First-principles data

According to r2SCAN+rVV10 on rescaled rev-vdW-DF2 geometries, the Mo(111) surface bearing a layer of atomic H (H coverage of 9.7 atoms/nm²) (remark: the same calculation in rev-vdW-DF2 missed its lab check on pure metals) has a mean adsorption energy per adsorbed H atom w.r.t. ½ H2 in the gas phase, negative if exothermic of -0.65 eV.
According to RPBE on rescaled rev-vdW-DF2 geometries, the Pd(111) surface bearing a layer of atomic H (H coverage of 10.1 atoms/nm²) (remark: the same calculation in rev-vdW-DF2 missed its lab check on pure metals) has a mean adsorption energy per adsorbed H atom w.r.t. ½ H2 in the gas phase, negative if exothermic of -0.39 eV.